Simulation summary

1. Y₂NiCu [Amm2], fixed La₂NiCu cell: r2SCAN meta-GGA electron-phonon coupling constant λ 0.407, electrons' mean free path at 300 K 4.523 nm
2. RhNiAl₂ [Cm]: r2SCAN meta-GGA electron-phonon coupling constant λ 0.264, electrons' mean free path at 300 K 11.45 nm
3. TiPdZn₂ [Pmmn]: r2SCAN meta-GGA electron-phonon coupling constant λ 0.272, electrons' mean free path at 300 K 6.093 nm
4. Ti₃VC₂Si₂ [P3m1], fixed Ti₃VC₂Ge₂ cell: r2SCAN meta-GGA (remark: doubtful) electron-phonon coupling constant λ 0.974
5. W₃Ta [Pm3̄n]: DFT (PBEsol) electron-phonon coupling constant λ 0.594, electrons' mean free path at 300 K 3.859 nm
6. MgPtPdSn [F4̄3m], fixed MgPtPdAl cell: DFT (PBEsol) electron-phonon coupling constant λ 0.469, electrons' mean free path at 300 K 13.54 nm
7. HfYB4 [Pmmm]: r2SCAN meta-GGA electron-phonon coupling constant λ 0.269, electrons' mean free path at 300 K 15.78 nm
8. TaMoAs2 [Imm2], +2% biaxial strain in the (100) plane, other dimensions held: DFT (PBEsol) electron-phonon coupling constant λ 0.315, electrons' mean free path at 300 K 7.011 nm
9. AgAl₆ [C2/m], fixed CuAl₆ cell: DFT (PBEsol) electron-phonon coupling constant λ 0.390, electrons' mean free path at 300 K 15.16 nm
10. Nb₂TaMo₃ [P2/m]: r2SCAN meta-GGA electron-phonon coupling constant λ 0.332, electrons' mean free path at 300 K 12.32 nm
11. SrCuZn2Sn [Imm2]: r2SCAN meta-GGA electron-phonon coupling constant λ 0.542, electrons' mean free path at 300 K 6.408 nm
12. TiHfMoSi6 [P2]: r2SCAN meta-GGA electron-phonon coupling constant λ 0.260, electrons' mean free path at 300 K 13.67 nm
13. Hf₂TiCN₂ [Imm2]: r2SCAN meta-GGA electron-phonon coupling constant λ 0.533, electrons' mean free path at 300 K 6.053 nm
14. ordered W₀.₅Mo₀.₅Si [P2₁/m]: r2SCAN meta-GGA (remark: doubtful) electron-phonon coupling constant λ 0.074, electrons' mean free path at 300 K 33.62 nm
15. Nb₅Sn [Cmmm]: r2SCAN meta-GGA electron-phonon coupling constant λ 0.713, electrons' mean free path at 300 K 3.098 nm
16. L21 MgSnNi₂: DFT (PBEsol) electron-phonon coupling constant λ 0.315, electrons' mean free path at 300 K 13.42 nm
17. Ta₃VW₄ [Cmmm]: r2SCAN meta-GGA electron-phonon coupling constant λ 0.485, electrons' mean free path at 300 K 9.258 nm
18. TaNb6Zn [Pm-3]: DFT (PBEsol) (remark: doubtful) electron-phonon coupling constant λ 1.302, electrons' mean free path at 300 K 1.370 nm
19. LaSn₂ [Fd3̄m], fixed LaIn₂ cell: DFT (PBEsol) electron-phonon coupling constant λ 1.225, electrons' mean free path at 300 K 2.348 nm
20. Ti₃Ga [Cmcm], fixed Ti₃Si cell: DFT (PBEsol) electron-phonon coupling constant λ 0.249, electrons' mean free path at 300 K 4.993 nm
21. TaTiW₂ [Fm3̄m]: DFT (PBEsol) electron-phonon coupling constant λ 0.668, electrons' mean free path at 300 K 4.951 nm
22. TaNb₂Si₆ [C222]: r2SCAN meta-GGA electron-phonon coupling constant λ 0.379, electrons' mean free path at 300 K 7.876 nm
23. ordered Ta₀.₅Nb₀.₅N [Pmc2₁]: DFT (PBEsol) (remark: doubtful) electron-phonon coupling constant λ 0.614, electrons' mean free path at 300 K 3.238 nm
24. Ta₂Mo₂CN [Imm2]: r2SCAN meta-GGA electron-phonon coupling constant λ 0.539, electrons' mean free path at 300 K 4.437 nm